According to r2SCAN+rVV10, La4P3 (R-3m) has a reflectance at 450 nm of 33 %, a reflectance at 550 nm of 30 %, a reflectance at 633 nm of 26 % and a reflectance at 650 nm of 25 %.
At the DFT (r2SCAN) level, ZnAg2Sr (Pnma) shows a reflectance at 450 nm of 64 %, a reflectance at 550 nm of 68 %, a reflectance at 633 nm of 72 % and a reflectance at 650 nm of 72 %.
At the DFT (r2SCAN) level, Ni13Ho4C4 (Cmmm) shows a reflectance at 450 nm of 49 %, a reflectance at 550 nm of 52 %, a reflectance at 633 nm of 54 % and a reflectance at 650 nm of 54 %.
According to DFT (r2SCAN), Pt3Ag (Cmmm) has a reflectance at 450 nm of 64 %, a reflectance at 550 nm of 70 %, a reflectance at 633 nm of 73 % and a reflectance at 650 nm of 74 %.